Calculated properties

crystal	system	theory	remark	lower-bound log₁₀ uptake-rate ratio, TiSi$_2$(001)/HfO$_2$, at 250 °C	upper limit of log10 of the uptake rate on TiSi$_2$(001) over that on HfO$_2$ at 250 °C
bare C54-TiSi2(001) versus amorphous HfO2 with 6.7 OH per nm²	initial uptake of MoO2Cl2 after the inhibitor butanethiol (100 Pa; a layer with a one-molecule gap in each cell wherever it stays), precursor at 10 Pa	transition-state theory on rev-vdW-DF2//r2SCAN+rVV10 (no better than guessing on published processes)	this method missed its lab check on sticking probabilities; first steps on ideal surfaces, not a film's selectivity; one patch of a glass that a learned potential made; the limits are for a further step that takes 1 s or no time; the slab has a lower form; this approach missed its lab check on selectivity; uptake on TiSi2(001) is rough	0.0	1.2